Computed values

| formula | case | functional | remark | E$_{mean}$ over all O sites − E$_{min}$ (lowest found), charge state +1 [eV] | standard deviation of the energy distribution over all O sites, +1 charge state [eV] |
|---|---|---|---|---|---|
| interstitial hydrogen in amorphous In$_{2}$O$_{3}$ | 180-atom cell, configuration 3 | DFT-r2SCAN | a learned potential made the glass; not checked against measurements | 0.93 | 0.41 |